Simulation summary

* Sc3As2S in P-3m1, trigonal, (10-10) slab, t_film = 6.5 Å: DFT (r2SCAN) mean nearest-neighbor separation 2.527 Å, film thickness (nucleus to nucleus) 5.545 Å, smallest interatomic separation 2.466 Å
* HgBi2 in P-3m1, trigonal, (10-10) slab, t_film = 11.7 Å: DFT (r2SCAN) mean nearest-neighbor separation 2.982 Å, film thickness (nucleus to nucleus) 9.945 Å, smallest interatomic separation 2.952 Å
* Zr2PdAl in P4/mmm, tetragonal, (1 1 0) slab, t_film = 10.6 Å: DFT (r2SCAN) mean nearest-neighbor separation 2.857 Å, film thickness (nucleus to nucleus) 8.620 Å, smallest interatomic separation 2.810 Å
* FrNa2SbS4 in I-42m, tetragonal, (1 0 0) slab, t_film = 7.3 Å: hybrid DFT (HSE06) mean nearest-neighbor separation 2.570 Å, film thickness (nucleus to nucleus) 6.435 Å, smallest interatomic separation 2.306 Å
* YIr4Ga6 in I-42m, tetragonal, (0 0 1) slab, t_film = 4.6 Å: DFT (r2SCAN) mean nearest-neighbor separation 2.503 Å, film thickness (nucleus to nucleus) 3.657 Å, smallest interatomic separation 2.441 Å
* Sr2AgZn in P4/mmm, (110) surface, 10.9 Å film: DFT (r2SCAN) mean nearest-neighbor separation 3.218 Å, film thickness (nucleus to nucleus) 8.472 Å, smallest interatomic separation 3.180 Å
* YAgSn, slab cut parallel to the (10-10) plane, about 8 Å thick, with cadmium in place of the outermost silver: DFT (PBEsol) mean nearest-neighbor separation 2.916 Å, thickness d from the bottommost to the topmost atom 7.234 Å, distance from a substituted site to the nearest host atom in the film 2.980 Å
* Zr6VGa2 in P-62m, (10-10) surface, 6.5 Å film: DFT (PBEsol) mean nearest-neighbor separation 2.756 Å, film thickness (nucleus to nucleus) 4.757 Å, smallest interatomic separation 2.663 Å
* MgNi4P2 in R-3m, rhombohedral, (11-20) slab, t_film = 7.5 Å: DFT (r2SCAN) mean nearest-neighbor separation 2.260 Å, film thickness (nucleus to nucleus) 5.856 Å, smallest interatomic separation 2.169 Å
* LaRhSi2 in Cmcm, (001) surface, 8.4 Å film: DFT (PBEsol) mean nearest-neighbor separation 2.568 Å, film thickness (nucleus to nucleus) 6.314 Å, smallest interatomic separation 2.357 Å
* MgZr2N in R3m, rhombohedral, (11-20) slab, t_film = 6.5 Å: DFT (r2SCAN) mean nearest-neighbor separation 2.342 Å, film thickness (nucleus to nucleus) 4.935 Å, smallest interatomic separation 2.058 Å
* SrLaZn2Si2 in P-3m1, trigonal, (11-20) slab, t_film = 4.2 Å: DFT (r2SCAN) mean nearest-neighbor separation 2.639 Å, film thickness (nucleus to nucleus) 2.137 Å, smallest interatomic separation 2.352 Å
* ScI3 in R-3, rhombohedral, 2D sheet, 2L: HSE06+D3 mean nearest-neighbor separation 2.883 Å, thickness d from the bottommost to the topmost atom 10.40 Å, mean layer spacing 7.055 Å
* DyHg in Pm-3m, cubic, (1 1 0) slab, t_film = 7.8 Å: DFT (PBEsol) mean nearest-neighbor separation 3.159 Å, film thickness (nucleus to nucleus) 5.242 Å, smallest interatomic separation 3.122 Å
* M-DyNbO4, (0 1 0) slab, t_film = 5.5 Å: DFT (PBEsol) mean nearest-neighbor separation 1.904 Å, film thickness (nucleus to nucleus) 4.619 Å, smallest interatomic separation 1.836 Å
* AlCu in P21/m, monoclinic, (0 1 0) slab, t_film = 11.9 Å: DFT (r2SCAN) mean nearest-neighbor separation 2.482 Å, film thickness (nucleus to nucleus) 10.11 Å, smallest interatomic separation 2.431 Å
* Au5Cu4Ga2 in C2/m, (100) surface, 4.3 Å film: DFT (PBEsol) mean nearest-neighbor separation 2.555 Å, film thickness (nucleus to nucleus) 3.353 Å, smallest interatomic separation 2.505 Å
* Zr3CoNi2Al3 in P-62m, hexagonal, (10-10) slab, t_film = 11.7 Å: DFT (r2SCAN) mean nearest-neighbor separation 2.515 Å, film thickness (nucleus to nucleus) 10.29 Å, smallest interatomic separation 2.406 Å
* KCuTe in P-6m2, hexagonal, (11-20) slab, t_film = 19.7 Å: hybrid DFT (HSE06) mean nearest-neighbor separation 2.847 Å, film thickness (nucleus to nucleus) 18.19 Å, smallest interatomic separation 2.430 Å
* NpOSe in P4/nmm, tetragonal, (1 0 0) slab, t_film = 9.5 Å: DFT (PBEsol) mean nearest-neighbor separation 2.431 Å, film thickness (nucleus to nucleus) 8.419 Å, smallest interatomic separation 2.116 Å
* A15 Mo, (0 0 1) slab, t_film = 10.6 Å: DFT (r2SCAN) mean nearest-neighbor separation 2.523 Å, film thickness (nucleus to nucleus) 9.712 Å, smallest interatomic separation 2.336 Å
* VGe2O6 in C2/c, monoclinic, (0 0 1) slab, t_film = 5.2 Å: DFT (PBEsol) mean nearest-neighbor separation 1.755 Å, film thickness (nucleus to nucleus) 4.785 Å, smallest interatomic separation 1.673 Å
* anti-CdCl2-type Cs2O, (11-20) slab, t_film = 10.3 Å: DFT (r2SCAN) mean nearest-neighbor separation 2.710 Å, film thickness (nucleus to nucleus) 8.695 Å, smallest interatomic separation 2.601 Å
* Ni3Si4 in C2/m, monoclinic, (0 0 1) slab, t_film = 9.0 Å: DFT (r2SCAN) mean nearest-neighbor separation 2.261 Å, film thickness (nucleus to nucleus) 7.351 Å, smallest interatomic separation 2.203 Å